Computed values

Compound	Space group	Functional	Remark	Energy of formation [eV/atom]
Hf3S5Se	Cm	PBE+D3(BJ)	-	-1.64
vacancy-ordered double perovskite Cs₂TeCl₆	-	rSCAN	doubtful: it includes the strain energy of another functional's geometry	-1.51
cubic Laves phase SrPt₂	-	r2SCAN+rVV10	doubtful: it includes the strain energy of another functional's geometry	-0.94
ZnSiCS	R3m	vdW-DF-C09	doubtful: it includes the strain energy of another functional's geometry	0.26